Formula	Space group	Functional	Result
CdInAsTe	R3m	SevenNet-0+D3(BJ) (machine-learned potential)	elastic stiffness c44 9.98 GPa; ν_VRH 0.376; v_L (polycrystal) 3.175 km s⁻¹; v_t (polycrystal) 1.413 km s⁻¹; Θ_D (elastic) 150.4 K
ordered Ga0.5Al0.5As	Pmm2, #25	hybrid DFT (HSE06)	computed E_g 2.0 eV
K2HgSiSe4	I-42m, #121	TPSS	atomic volume 28 Å^3/atom
HfPtGe	P63mc, #186	PET-MAD-S 1.6 (machine-learned potential)	atomic volume 18 Å^3/atom